A C atom (bonded to H, C and N; one of 2 alike) of intact adsorbed 1,3-dimethylimidazol-2-ylidene on dried a-SiO2 slab with a free OH coverage of 1.4 nm⁻² and strained Si exposed at the surface (adsorbed at a surface density of 0.69 × 10¹⁴ per cm²) was studied in HSE06 ΔSCF on r2SCAN+rVV10 geometries (remark: not checked against measurements; one small patch, and a learned potential made the glass; the surface is metastable, as it has a lower form), where its core-level C 1s binding-energy shift (relative to C bonded to H, C and N in gaseous IMe) equals 1.50 eV.